DFT results

r²SCAN on HSE06 geometries gives an interstitial Ir atom in monoclinic HfO₂ (P2₁/c, monoclinic) (charge 0, spin 1/2, about C1 symmetry, nucleus: O with 4 Hf at 2.06 to 2.38 Å, 2.54 Å from the atom with the most spin) (remark: this charge is never the stable one) a quadrupole coupling eQVzz/h of ¹⁷O of -1.05 MHz and a net spin on the atom (in its Voronoi cell) of 0.015 electrons.
r²SCAN on HSE06 geometries predicts that Ga on Al's site next to N on O's site in α-Al2O3 (R-3c) (charge 0, spin 1/2, about C1 symmetry, nucleus: O with 4 Al at 1.87 to 2.02 Å, 2.66 Å from the atom with the most spin) has a quadrupole coupling eQVzz/h of ¹⁷O of 2.30 MHz and a net spin on the atom (in its Voronoi cell) of 0.047 electrons.